Computed values

Q: What does r2SCAN give for AlPdY (P2_1/m)?
A: The nearest neighbours (Pd–Al) is 2.58 Å and the nearest neighbours (Y–Pd) is 2.78 Å.

Q: What does r²SCAN+rVV10 give for BiP2Te3Y6 (C2/m)?
A: The nearest neighbours (Y–P) is 2.76 Å, the nearest neighbours (Y–Bi) is 3.02 Å and the nearest neighbours (Y–Te) is 3.02 Å.